Calculated properties

We ran DFT (r2SCAN) on a Zn atom (bonded to 4 O; 3.95 Å from the defect) at an O vacancy holding one H (charge +1; as H on metal; the missing O was bonded to 2 In, 1 Ga and 1 Zn; nearest metals Ga at 1.6 Å, Zn at 2.0 Å, In at 2.2 Å, In at 2.6 Å and Zn at 3.3 Å) in non-crystalline InGaZnO4 formed by cooling at 3 kelvin per picosecond (remark: not checked against measurements; a learned potential made the glass; without the cell's charged background, about 0.2 eV higher per unit of positive charge; with the core hole its sign may differ) and found that its initial-state Zn 1s core-level binding energy shift relative to the Zn average in the defect-free film is 0.50 eV and its defect-induced initial-state shift in the Zn 1s binding energy of the same atom is 0.02 eV.